First-principles data

Crystal & Symmetry & System & Theory & Remark & Result & experiment \\
\hline
ordered Sn0.5Si0.5O2 & - & (010)-oriented film, about 10 Å thick ({110} on the underlying tetragonal axes), with S for the outermost O & WC & - & mean density of states in a window of roughly ±0.2 eV centred on E_F 0.093 states/eV per atom & - \\
trigonal SnPtSSe3 & No. 156 & phosphorus-on-selenium substitution (P_Se) (site 1 of 3), 1 in 12 & r²SCAN+rVV10 & - & mean density of states in a window of roughly ±0.4 eV centred on E_F 0.190 states/eV per atom & - \\
tetragonal Mg4P2Se & No. 123 & neutral phosphorus antisite on the selenium site (P_Se), 28-atom cell & DFT (r2SCAN) & - & mean density of states in a window of roughly ±0.4 eV centred on E_F 0.430 states/eV per atom & - \\
monoclinic ordered Ge0.25Si0.75 & No. 12 & (100) facet, 6.3 Å film, hydrogen-capped & DFT (PBE) & - & conduction band minimum below the vacuum level 3.38 eV & - \\
trigonal Sn2S2SeTe & No. 156 & indium-on-tin substitution (In_Sn) (next to 3 S and 3 Se), 1 in 8 & vdW-DF-C09 & - & mean density of states in a window of roughly ±0.4 eV centred on E_F 0.306 states/eV per atom & - \\
hexagonal W2MoN3 & No. 187 & (11-20) facet, 8.5 Å film & DFT (r2SCAN) & doubtful: it includes the strain energy of another functional's geometry & surface energy σ 1.90 J m⁻² & - \\
hexagonal Sc2CuS3Se & No. 187 & antimony-on-selenium substitution (Sb_Se), 1 in 4 & PBE+D3(BJ) & - & unit-cell edge length a 3.765 angstrom; unit-cell parameter c 11.98 angstrom; average of the 6 shortest interatomic distances from the doping site 2.887 angstrom; relative change in volume per atom 0.662 % & - \\
tetragonal ZnZr2 & No. 139 & neutral vacant zirconium site (Va_Zr), 27-atom cell, Zn-rich & DFT (LDA) & - & E_f 1.88 eV & - \\
monoclinic ordered Ge0.5Si2.5N4 & No. 6 & neutral vacant silicon site (Va_Si) (site 2 of 5), 28-atom cell, from the pure elements & LAK & doubtful: it includes the strain energy of another functional's geometry & E_f 11.74 eV & - \\
Heusler ScCu2In & No. 225 & (110) facet, 4.5 Å film & DFT (r2SCAN) & - & mean density of states in a window of roughly ±0.2 eV centred on E_F 0.703 states/eV per atom & - \\
monoclinic SnSi2Ge3 & No. 8 & neutral tin interstitial (Sn_i), 36-atom cell, from the pure elements & DFT (r2SCAN) & doubtful: it includes the strain energy of another functional's geometry & E_f 4.45 eV & - \\
zinc-blende GaSb & F-43m & (110) surface, 8.8 Å film & PBE+D3 & - & conduction band minimum below the vacuum level 4.02 eV & electron affinity 4.06 eV (single crystal, (110) face, photoelectric threshold minus gap) \\
cubic ordered Zr0.25Ti0.75N & No. 221 & molybdenum-on-zirconium substitution (Mo_Zr), 1 in 4 & DFT (r2SCAN) & - & unit-cell edge length a 4.327 angstrom; average of the 6 shortest interatomic distances from the doping site 2.150 angstrom; relative change in volume per atom -1.514 % & - \\
BAlP2 & P3m1 & Sc substituting for Al, 1 in 9 & DFT (PBE) & - & computed widest DOS gap near the Fermi level E_F 0.418 eV; computed HOMO-LUMO energy gap ΔE_HL 0.418 eV & - \\
trigonal ScAl2Ga3As6 & No. 157 & - & DFT (PBE) & - & E_form -0.44 eV atom⁻¹ & - \\
monoclinic Sn2Pb3Ge3Te2Se6 & No. 8 & - & rVV10 & - & E_form -0.34 eV atom⁻¹ & - \\
hexagonal Cu3Sn & No. 194 & (0001) facet, 6.4 Å film & DFT (PBEsol) & - & electron work function 4.66 eV & - \\
hexagonal CaNi2Si & No. 194 & (10-10) facet, 10.3 Å film & DFT (LDA) & doubtful: it includes the strain energy of another functional's geometry & surface energy σ 1.97 J m⁻² & - \\
wurtzite InSb & - & (11-20) facet, 9.2 Å film & hybrid DFT (HSE06) & - & conduction band minimum below the vacuum level 3.54 eV & InSb (F-43m): electron affinity 4.59 eV (300 K) \\
tetragonal Hf4N3 & No. 139 & (100) facet, 9.1 Å film & DFT (PBEsol) & - & mean density of states in a window of roughly ±0.2 eV centred on E_F 0.586 states/eV per atom & - \\
orthorhombic WRuO4 & No. 65 & (100) facet, 6.8 Å film & DFT (PBEsol) & - & mean density of states in a window of roughly ±0.2 eV centred on E_F 0.612 states/eV per atom & - \\
trigonal In2GaAlN4 & No. 156 & germanium-on-indium substitution (Ge_In) (site 2 of 4), 1 in 12 & DFT (PBEsol) & - & unit-cell edge length a 3.319 angstrom; unit-cell parameter c 21.79 angstrom; average of the 4 shortest interatomic distances from the doping site 1.889 angstrom; relative change in volume per atom -0.929 % & - \\
monoclinic LiBi4Sb4InTe14 & No. 10 & - & MACE-MPA-0+D3(BJ) (machine-learned potential) & - & Debye temperature from elastic constants 168.1 K & - \\
2H-AlP & - & (11-20) facet, 7.8 Å film & DFT (PBE) & - & surface energy σ 0.81 J m⁻² & - \\